compound	case	functional	remark	ΔE_sol (reactant α-cristobalite, product m-HfO2) [eV per Si]	Δ(E_vac,near − E_vac,far) on doping (faces near to and far from the dopants) [eV]
freestanding HfO2 membrane with (-111) faces and 6 cation layers, derived from the monoclinic P21/c polymorph	bare, doped with 1 Si for Hf per 44 Å² cell, dopants in the second cation layer	r2SCAN on r2SCAN+rVV10 geometries	not checked against measurements	2.163	-0.10